DFT results

DFT-HSE06 gives the neutral Na vacancy (site 2 of 2) in monoclinic BaNaBO3 (space group C2/m) (supercell size: 48 atoms, reference: pure elements) (remark: doubtful: it includes the strain energy of another functional's geometry) a formation energy of 4.7 eV.
DFT (LDA) predicts that a neutral Te antisite on the Se site (next to 3 Cd and 1 Hg) in monoclinic HgCd2Se2Te (space group Cm) (supercell size: 36 atoms, reference: pure elements) (remark: doubtful: it includes the strain energy of another functional's geometry) has a formation energy of 0.1 eV.